Calculated properties

At the r²SCAN level, the (101) facet of gamma''-NbNi3 (terminated by half a layer of Ni over Ni and Nb) shows a displacement of surface nickel atoms away from the middle of the slab of -0.16 Å. According to r²SCAN, the (10-11) facet of Zr3C2N (P-3m1, trigonal) (terminated by half a layer of N over Zr) has a displacement of surface nitrogen atoms away from the middle of the slab of -0.23 Å. At the r²SCAN level, the (101) surface of PrCoGa (Pnma) (ending in Pr over Ga) shows a displacement of surface praseodymium atoms away from the middle of the slab of -0.06 Å. According to r²SCAN, the (010) facet of SrV2O6 (strontium metavanadate) (Pnma, orthorhombic) (terminated by SrV2O6 over SrV2O6) has a displacement of surface strontium atoms away from the middle of the slab of -0.05 Å and a displacement of surface vanadium atoms away from the middle of the slab of -0.08 Å. At the r²SCAN+rVV10 level, the (100) facet of YAgTe2 (P-421m, tetragonal) (terminated by Te over YAg) shows a displacement of surface tellurium atoms away from the middle of the slab of 0.29 Å. According to r²SCAN, the (100) surface of rutile VO2 (P42/mnm) (ending in O over V) has a displacement of surface oxygen atoms away from the middle of the slab of 0.07 Å. According to r²SCAN, the (101) facet of MgAlSi (Pnma, orthorhombic) (terminated by MgSi over Mg) has a displacement of surface silicon atoms away from the middle of the slab of -0.02 Å and a displacement of surface magnesium atoms away from the middle of the slab of -0.07 Å. According to r²SCAN, the (211) facet of La2NbO5 (I4/m, tetragonal) (terminated by O (out of 4 O) over 3 O (out of 4 O) and Nb) has a displacement of surface oxygen atoms away from the middle of the slab of 0.30 Å.